[r²SCAN+rVV10] Cl-terminated Si(001)-(2×1), reaction PH3(g) + Cl* → PH2* + HCl(g) (exchange with a surface group; the two bonds swap partners) at a surface Si atom, 2.36 nm² surface cell: length of the new P-Si bond in the product = 2.26 Å